Simulation summary

When Na3CaYSe4 (P-43m) is calculated with PBE0@PBE, the computed band gap is 4.19 eV.

When ScZr$_4$TiSn$_4$ (P4/m) is calculated with PBEsol, the energy of formation is -0.54 eV/atom.